| Formula | Space group | System | Functional | Largest paramagnetic-state d-shell local moment at long times [μ_B] | max. instantaneous d moment [μ_B] | Quasiparticle mass enhancement |
|---|---|---|---|---|---|---|
| Pd4CuIn | P3m1 | on the lattice of Ag4CuIn | PBEsol+DMFT | 0.126 | 0.663 | 1.165 |
| Hf2TiAl | P4/mmm | - | PBEsol+DMFT | 0.226 | 1.639 | 1.110 |